Simulation summary

crystal	symmetry	functional	density of states within about 0.2 eV of the Fermi level [states/eV per atom]	spin polarisation near the Fermi level [%]	largest spin moment on one atom [μB]
FeCo3Pt2	P2/m	PBEsol	1.105	-56.60	2.764